DFT results

methylated amorphous SiO2 (a model of SiOCH), with 2.8 Si-CH3 and 1.4 OH per nm², carrying the product of O-H* + Ru(C6H6)(chd) → O-Ru(C6H6)(chd·H)*, reaction Ru(C6H6)(chd·H)* + H2 → RuH(C6H6)* + chd·H2, 1.45 nm² cell
functional: r2SCAN+rVV10
remark: one patch of a glass that a learned potential made; the slab may have a lower form
Ru–H bond length of the newly formed bond in the product: 1.60 Å